DFT results

HSE06 hybrid DFT run on Pt4Pd3Sb [I4/mmm, No. 139], (100) facet, 6.0 Å slab finished: near-Fermi-level density of states (DOS, window half-width ≈ 0.2 eV) = 0.592 states/eV per atom